DFT results

[HSE06+D3] zinc gallium selenide (space group Fd-3m): heat of formation = -0.65 eV per atom
[r²SCAN] CaCoOsSi2 (space group I-4m2): heat of formation = -0.57 eV per atom